Simulation summary

a-HfO2 with a surface OH coverage of 6.7 per nm², inhibitor layer of p-toluidine (bound by toluidine + OH* → C7H8N* + H2O), surface cell area 1.19 nm² by r2SCAN+rVV10 (remark: this method missed its lab check on layers' densities and losses; one patch of a glass that a learned potential made) -> incremental reaction energy per molecule from 0 to 0.8 molecules per nm² 0.21 eV